Computed values

- Ti₆Al₂Ge (P6̄2m, #189): DFT (r2SCAN) Ti 3d PDOS at EF (states/eV/Ti atom) 1.00, Al 3p PDOS at EF (states/eV/Al atom) 0.18, Ge 4s PDOS at EF (states/eV/Ge atom) 0.008, Ge 4p PDOS at EF (states/eV/Ge atom) 0.065
- CaLa₄Au₅ (P4/mmm, #123): DFT (r2SCAN) L* 84, a* -9, b* (CIELAB color) 21, CIE 1976 a,b chroma 23